Computed values

harmonic transition-state theory on r2SCAN+rVV10//rev-vdW-DF2 gives the reaction Ru(dmbd)(CO)3* + O* → Ru(CH3C(CH)C(CH2)CH3)(CO)3* + OH* on Ru(0001) (dmbd: 2,3-dimethylbutadiene) (remark: the same calculation in rev-vdW-DF2 missed its lab check on barriers) a log10 of the backward rate constant in s⁻¹ (300 °C, per site at unit coverages) of -2.7. HSE06 (relaxed in HSE06) gives H_i in amorphous InGaZnO4 with a low mass density of 5.53 g/cm³ (site-averaged value) (remark: a learned potential made the glass; not checked against measurements) a lowest single-hop barrier (charge +1, the proton moves to another O) of 0.68 eV. RPBE//rev-vdW-DF2 predicts that the reaction Mo(N(CH3)2)2* + H* → Mo(N(CH3)2)* + HN(CH3)2* on Mo(110) (remark: the saddle is only one stage's, and another may be higher; DFT didn't follow the whole path) has an activation barrier from the separately adsorbed reactants of 1.55 eV. transition-state theory on r2SCAN+rVV10 predicts that the reaction MoCl5 → MoCl4* + Cl* at a full inhibitor layer of 1,2,4-triazole (bound by triazole → C2H3N3*; 2.7 per nm²), less one molecule per cell, on W(110) (clean surface) (1.48 nm² slab cell, gas phase at 10 Pa) (remark: not checked against measurements; with estimated vibrations) has a Arrhenius activation energy of the reaction from the adsorbed state (400 °C) of 0.27 eV, a log10 of the prefactor of the reaction from the adsorbed state in s⁻¹ (400 °C) of 13.2, a log10 of the rate constant of the reaction from the adsorbed state in s⁻¹ (400 °C) of 11.2, a log10 of the reverse rate constant in s⁻¹ (400 °C) of 11.8 and a log10 of the forward rate per site in s⁻¹, ignoring the reverse reaction (400 °C) of 4.1. transition-state theory on rev-vdW-DF2//r2SCAN+rVV10 predicts that the etch step (*O)2SiF2 + H(g) → (*O)SiHF2 + *O• (H• breaking the Si-O back bond, from the Si side; once the site has reacted with 1 HF) on hydroxylated α-cristobalite SiO2(101) with 4.9 single silanols per nm² (1.63 nm² surface cell) (remark: r2SCAN+rVV10 missed its lab check on barriers; semilocal DFT tends to lower or remove radicals' barriers) has a log10 of the rate of crossing the barrier in s⁻¹ (from the gas at 1 Torr, per free site, 25 °C) of -26.2, a log10 of the rate of crossing the barrier in s⁻¹ (from the gas at 1 Torr, per free site, 250 °C) of -12.7 and a log10 of the rate of crossing the barrier in s⁻¹ (from the gas at 1 Torr, per free site, 600 °C) of -5.6. rev-vdW-DF2 gives an ordered monolayer of the alcohol C8H18O (R-OH → RO* + ½ H2, R = octyl) on adsorbate-free Cu(111) surface (coverage 3.64 molecules nm⁻², 1 per surface cell) (remark: this kind of calculation missed its lab check; such tilts were far too large) a tilt of the tails from the surface normal of 48 degrees. r2SCAN-D4//PBE0-D3(BJ) gives the gas-phase reaction BiH2(CF3) → BiH + CHF3 (remark: not checked against measurements; spin-orbit coupling is treated only roughly) a reaction enthalpy at 298 K of -30.6 kJ/mol. r2SCAN+rVV10 predicts that a neutral Sn atom on Si's site in clean Si(001)-2×1 with its top two layers of Ge (2.36 nm² surface cell) (remark: this method missed its lab check) has a segregation energy from the ninth atomic layer to the third atomic layer (between the dimer rows) (negative if favourable) of -0.30 eV, a segregation energy from the ninth atomic layer to the fourth atomic layer (between the dimer rows) (negative if favourable) of -0.17 eV, a segregation energy from the ninth atomic layer to the fourth atomic layer (under a dimer row) (negative if favourable) of 0.03 eV and a segregation energy from the ninth atomic layer to the sixth atomic layer (negative if favourable) of -0.02 eV. B2GP-PLYP-D3(BJ)//ωB97X-D3(BJ) predicts that the gas-phase dissociation RhCp(CO)(CNMe) → RhCp(CO) + CNMe (CNMe: methyl isocyanide) (remark: not checked against measurements; a ground state's spin is unsure) has a bond dissociation energy at 0 K of 2.58 eV. ωB97X-D3(BJ) gives gaseous SeH(OtBu)⁻ (doublet, anion of: (tert-butoxo)hydridoselenium) a zero-point energy of 3.552 eV. DFT-r2SCAN predicts that Mn_Al at the PSF on the (11-20) plane in AlN (P6_3mc) (1/2[1-101] shift, net charge -1 in units of the elementary charge) (remark: not checked against measurements) has a segregation energy (on the site nearest the fault plane, negative if bound) of -0.341 eV. optB88-vdW//rev-vdW-DF2 predicts that the reaction CH3CHC(O)CHCHCHCH* + O* → CH3CHC(O)CHCHCHC* + OH* on the Rh(111) surface (remark: the same calculation in rev-vdW-DF2 missed its lab check) has an activation barrier from the separately adsorbed reactants of 1.32 eV. LAK on r2SCAN geometries predicts that a Ga atom (neighbours O at 1.84, 1.88 and 1.89 Å; H at 1.64 Å; nearest metal Zn at 3.08 Å; 1.64 Å from the defect) at an O vacancy holding one H (charge +1; as H on metal; the missing O was bonded to 1 In, 1 Ga and 1 Zn; nearest metals Ga at 1.8 Å, Zn at 2.0 Å, In at 2.5 Å, Zn at 3.3 Å and In at 3.8 Å) in amorphous In-Ga-Zn oxide (In:Ga:Zn = 5:1:6) (remark: such values missed their lab check; a learned potential made the glass; the sign means little, as η is near 1) has a quadrupole coupling C_Q of ⁷¹Ga of -16.5 MHz and a field-gradient asymmetry η of 0.98. DFT-PBEsol predicts that vanadium at a substitutional site in Si (charge state -1, 2 unpaired electrons) (remark: from a small supercell, whose images affect the defect strongly) has a distance from V to Si (the 4 nearest Si) of 2.40 Å and a stretching force constant between V and Si (the 4 nearest Si) of 8.2 eV/Å². transition-state theory on rev-vdW-DF2//r2SCAN+rVV10 predicts that the reaction SnCl4 → SnCl3* + Cl* on amorphous HfO2 with 6.7 OH/nm² (1.19 nm² slab cell, gas phase at 10 Pa) (remark: this method missed its lab check on sticking probabilities; one patch of a glass that a learned potential made; the product can fall back, so it assumes a further step that takes 1 s) has a log10 of the net rate per site in s⁻¹, ignoring competing reactions (150 °C) of -4.8, a log10 of the net rate per site in s⁻¹, ignoring competing reactions (250 °C) of -3.9, a log10 of the net rate per site in s⁻¹, ignoring competing reactions (350 °C) of -4.0 and a log10 of the net rate per site in s⁻¹, ignoring competing reactions (450 °C) of -5.3. PBE0-D3(BJ)//ωB97X-D3(BJ) gives the gas-phase ion-pair formation e⁻ + PHMe2 → PHMe⁺ + CH3⁻ + e⁻ (remark: not checked against measurements) a thermochemical threshold energy at 0 K of 11.86 eV. PBEsol + defect scattering theory gives Cl on Al's site in PdAl (P213) (remark: not checked against measurements) a residual resistivity in the dilute limit of 52.3 μΩ cm per at.%. HSE06 on r2SCAN geometries predicts that bulk ZnO (P63mc) in which calcium occupies 2.78% of the zinc positions (impurity density 1.2×10²¹ cm⁻³) (periodically doped with neutral impurities, r2SCAN cell parameters from before doping, excluding SOC) (remark: this method missed its lab check) has a calculated change in the band gap on doping (between the host-like band edges) of 0.086 eV. r2SCAN ΔSCF on r2SCAN+rVV10 geometries predicts that a Hf atom (in C6H23HfN6Ti; bonded to 3 N, and to 4 N of the surface) of the adsorbed product of the step Hf-N-H* + Ti(NMe2)4 → Hf-N-Ti(NMe2)3* + HNMe2 (earlier: HfCl4 binds at N-H and loses Cl as HCl, then NH3 replaces the grafted group's Cl with NH2, releasing HCl (three times)) on β-Si3N4(0001) with 6.0 NH2 and 6.0 NH per nm² (coverage 0.67 per nm²) (remark: not checked against measurements; the product may have lower forms; less sure for a transition metal in a compound) has a core-level Hf 4f7/2 binding-energy shift (relative to Hf bonded to 4 Cl in gaseous HfCl4) of -5.18 eV, an initial-state part of the Hf 4f7/2 shift (relative to Hf bonded to 4 Cl in gaseous HfCl4) of -3.85 eV and a final-state (screening) part of the Hf 4f7/2 shift (relative to Hf bonded to 4 Cl in gaseous HfCl4) of -1.33 eV. r2SCAN with a full core hole gives an O atom (neighbours Ga at 1.87 Å (which has 5 O), Zn at 1.97 Å (4 O), In at 2.23 Å (5 O), In at 2.31 Å (6 O); 2.96 Å from the defect) at an O vacancy (charge 0; the missing O was bonded to 2 In and 2 Zn; nearest metals Zn at 1.6 Å, Zn at 1.7 Å, In at 1.9 Å, In at 2.6 Å and Ga at 3.4 Å) in amorphous multicomponent oxide with In, Ga and Zn cations in a mole ratio of 2:1:2 (broadened by 1 eV, energy scale aligned to the experimental peak of ZnO) (remark: not checked against measurements; a learned potential made the glass) a peak cross-section of the O K-edge absorption (1st of 2 peaks) of 0.96 Mb and a peak cross-section of the O K-edge absorption (2nd of 2 peaks) of 1.13 Mb. DFT-HSE06 predicts that an Au-on-Zr substitution (Au_Zr) in ordered Hf0.5Zr0.5O2 (P-1) (atomically ordered alloy) has a zero phonon line (hole capture at charge -2) of 3.38 eV, a relaxation energy (hole capture at charge -2) of 1.28 eV, a mean phonon energy (hole capture at charge -2) of 65 meV, a lower bound on the Huang Rhys factor (hole capture at charge -2) of 19.8, a classical barrier to nonradiative capture (hole capture at charge -2) of 0.87 eV and an emission peak if radiative (hole capture at charge -2) of 2.11 eV. r2SCAN+rVV10 gives the reaction O-[C6H15Si]* + MoCl5 → O-MoCl4* + [C6H15Si]Cl at a full inhibitor layer of butyl(dimethylamino)dimethylsilane (bound by SiMe2(nBu)(NMe2) + H* → SiC6H15* + C2H7N; 2.7 per nm²) on amorphous Al2O3 with 7.2 OH per nm² (1.11 nm² cell) (remark: an unconfirmed saddle; one patch of a glass that a learned potential made; the slab has a lower form) a reacting Si-Cl distance at the transition state of 2.47 Å, a reacting Mo-O distance at the transition state of 1.93 Å, a reacting Si-O distance at the transition state of 2.15 Å and a reacting Mo-Cl distance at the transition state of 2.41 Å. transition-state theory on r2SCAN+rVV10 predicts that the reaction Si-Si + H2O → Si-OH + H-Si of one molecule with one Si-Si bond in amorphous SiOₓ with x = 1.5 (modelled as Si44O66) (at one 2.42 Å bond picked for a low transition state and for a low product, with the attacked Si bonded to 2 O and 2 Si, and the leaving Si to 2 O and 2 Si at angles of 102°, 111° and 117° to the bond) (remark: not checked against measurements; the glass is a bond-switching model; no tunnelling or back reaction) has a log10 of the prefactor in s⁻¹ (including the zero-point term, 25 °C) of 14.9, a log10 of the rate constant in s⁻¹ (once the molecule is beside the bond, 400 °C) of 3.4, a log10 of the rate per bond in s⁻¹ (in equilibrium with the gas at 1 bar, 400 °C) of -1.9, a log10 of the prefactor in s⁻¹ (including the zero-point term, 400 °C) of 13.5, a log10 of the rate constant in s⁻¹ (once the molecule is beside the bond, 900 °C) of 7.3 and a log10 of the rate per bond in s⁻¹ (in equilibrium with the gas at 1 bar, 900 °C) of 1.3. rev-vdW-DF2 predicts that Al(N(CH3)2)2(acac)* on Al–Rh-terminated RhAl(110) (acac: acetylacetonate) has a zero-point energy change on adsorption of 0.02 eV, a net Bader charge on the adsorbate of -1.12 e, a work function change on adsorption (one adsorbate per 1.77 nm²) of -0.79 eV and a highest harmonic wavenumber of the adsorbate of 3031 cm-1.